{"compound": "reaction intermediate of WOF4 + Al(CH3)3 → WO(CH3)F3 + Al(CH3)2F (ligand exchange, gas phase)", "system": "singlet, with both the old and the new bonds", "method": "ωB97X-V", "Al-F bond distance (bond that forms during the reaction) [Å]": 1.89, "Al-F Mayer bond order (bond formed by the reaction)": 0.45}
{"compound": "the reaction Ta(cyclo[CCHCHCHCH])* → Ta* + cyclo[CCHCHCHCH]* on Al-terminated Al3Ta(110)", "method": "harmonic transition-state theory on r2SCAN+rVV10//rev-vdW-DF2", "remark": "the same calculation in rev-vdW-DF2 missed its lab check on barriers; only an estimate, as no saddle converged", "lg(k_fwd/s⁻¹) at 200 °C": -16.9, "lg(k_fwd/s⁻¹) at 300 °C": -11.6, "lg(k_fwd/s⁻¹) at 400 °C": -7.9, "log10 of the backward rate constant in site⁻¹ s⁻¹ at 300 °C and unit coverages": 9.3}
{"compound": "polar orthorhombic (Pca21) HfO2 with Ce on 6.25% of the cation sites", "system": "(001) film at +2% biaxial strain, one quasi-random Hf30Ce2O64 cell, uniform polarization reversal with oxygen crossing the cation planes, through Pbcm", "method": "HSE06 on r2SCAN+rVV10 geometries", "remark": "not checked against measurements", "polarisation switching barrier [meV per formula unit]": 206.5}
{"compound": "AlH(CH3)2Cl* + RuCl3* → Ru(CH3)Cl3* + AlH(CH3)Cl* on RuAl(100) (Al termination)", "method": "harmonic transition-state theory on RPBE//rev-vdW-DF2", "remark": "the barrier may be too low, as DFT didn't follow the whole path", "log10 of the backward rate constant in site⁻¹ s⁻¹ at 300 °C and unit coverages": 5.0}
{"compound": "t-phase ZrO2 (P42/nmc) with 3.12% Sr (cation-site basis) and 1.56% compensating O vacancies (O-site basis)", "system": "stress-free, one quasi-random Zr31SrO63 cell", "method": "GGA-PBEsol", "remark": "the same calculation in r2SCAN+rVV10 missed its lab check", "energy relative to the polar o-phase (Pca2_1) [meV per formula unit]": 17.6}
{"compound": "Pb adatom on free-standing graphene with a tetravacancy (one C and its three nearest neighbours removed)", "method": "rev-vdW-DF2 on r2SCAN+rVV10 geometries", "remark": "not checked against measurements", "Eb for penetration through the sheet, from the landing site [eV]": 2.56}
{"compound": "clean Si(001)-2×1", "system": "reaction SiH2Cl2(g) → SiHCl2* + H* (dissociative adsorption; SiHCl2 goes to the Ge atom and H to the Si atom) at the two atoms of one dimer (bare Si and bare Ge), 2.36 nm² cell", "method": "r2SCAN+rVV10", "remark": "not checked against measurements", "pre-reaction adsorption energy, negative when bound [eV]": -0.51, "reaction energy with the separated reactants as the zero of energy, to the product [eV]": -2.06}
{"compound": "H_i in a-In-Ga-O (In:Ga = 1:1)", "system": "charge -1, with H bonded to Ga at 1.71 Å, In at 1.85 Å, and 2.55 Å from the nearest O", "method": "r²SCAN", "remark": "a learned potential made the glass; this method's wavenumbers just missed their lab check", "highest harmonic wavenumber of H [1/cm]": 1605, "q_Bader(H) [e]": -0.43}